First-principles data

[PBEsol] Cu_5 on clean GaAs(110), lowest-energy structure found, unreacted with the surface (remark: the same calculation in r2SCAN+rVV10 missed its lab check; an atom lies within the surface; may include a change of the surface itself; rests on an intact structure that is metastable against reacting with the surface): energy required to detach a single atom from the cluster onto the bare surface as an isolated adatom = 0.84 eV
[scalar-relativistic r2SCAN] an isolated pair of neutral Ge and Os atoms, lowest electronic state found, spin-unrestricted: ⟨S^2⟩ at 0.35 Å separation = 2.00, ⟨S^2⟩ at 0.4 Å separation = 2.00, ⟨S^2⟩ at 0.45 Å separation = 2.00, ⟨S^2⟩ at 0.5 Å separation = 0.00, ⟨S^2⟩ at 0.6 Å separation = 0.00, ⟨S^2⟩ at 0.7 Å separation = 0.00
[PBEsol ΔSCF on r2SCAN+rVV10 geometries] 0.5 ML O(3-fold hollow)/Mo(110)-(2×1), I atom (bonded to C, and to 2 Mo of the surface) of intact adsorbed EtI, adsorbed at an areal density of 0.89/nm² (remark: not checked against measurements): core-level I 3d5/2 binding-energy shift (relative to I bonded to C in gaseous EtI, after adding the adsorbate-free surface's work function) = -0.73 eV
[PBEsol + Boltzmann transport with a constant relaxation time] AuIn2 (Fm-3m), r2SCAN structure (remark: the same calculation in r2SCAN missed its lab check on Hall coefficients for a constant mean free path): ordinary low-field Hall coefficient RH at 295 K (negative for electrons) = 0.752 ×10⁻¹⁰ m³/C
[optB88-vdW//rev-vdW-DF2] decomposition of adsorbed BOC(CF3)(CHC(CF3)(O)) to adsorbed hexafluoroacetylacetonate and an adsorbed boron atom on Ir(111), hfac: hexafluoroacetylacetonate (remark: the same calculation in rev-vdW-DF2 missed its lab check; the barrier may be too low, as DFT didn't follow the whole path; a much lower path may exist): activation energy from the adsorbed reactant = 1.63 eV
[r2SCAN+rVV10] fluorosilicate glass (SiOF) with 7% F (modelled as Si36F8O68), one Cl2 molecule, at one cell's bottleneck, in a ring of 9 Si and 9 O atoms, centred 2.36 Å from the nearest atom of the undisturbed glass, closest contact Cl to O 2.72 Å (remark: not checked against measurements; the glass is a bond-switching model): activation energy for permeation, from the gas phase to the top of the easiest path through the glass = 0.90 eV, migration barrier from the lowest-energy site to the highest saddle point on the most favorable path through the glass = 1.39 eV, ΔE_ZPE for the barrier to permeation = 0.04 eV
[rev-vdW-DF2] bare Au(111), ordered monolayer of the thiol C8H18S (R-SH → RS* + ½ H2, R = octyl) (remark: not checked against measurements; without the metal adatoms that real thiolates bind; without the herringbone reconstruction; a small difference, which magnifies errors): energy change per molecule added on taking the packing density from 3.92 to 4.58 per nm² (negative if energy is released) = -1.2 eV, energy change per molecule added on taking the packing density from 4.58 to 5.49 per nm² (negative if energy is released) = -0.3 eV
[ωB97M-V//ωB97X-D3(BJ)] WO2⁻(g) → WO⁻(g) + O(g) (remark: not checked against measurements): fragmentation energy at 0 K = 7.75 eV